Calculated properties

triclinic CsSnTe₂S in P1 / PBEsol (remark: doubtful: the cell and its end members may not have kept one structure) / energy of mixing from CsSnS3 and CsSnTe3 in the P-1 structure 7.937 meV/atom